First-principles data

Calculations on CaC₂ in I4/mmm (-3.6% (110) biaxial strain, out-of-plane dimension fixed) with PBEsol (remark: doubtful) yield an electron effective mass of 0.38 m0.

Calculations on YGa₃B₄O₁₂ in R32 (at a pressure of 16 GPa) with PBEsol yield an electron effective mass of 0.98 m0.

Calculations on GeH₂Br₂ in C2/c with LDA yield an electron effective mass of 0.43 m0.

Calculations on CsRbPtH₄ in I-4m2 with mBJ yield an electron effective mass of 0.93 m0.